We ran r2SCAN meta-GGA on YAuTi2O6 (Pmn21, #31) and found that its calculated smallest direct gap is 1.541 eV.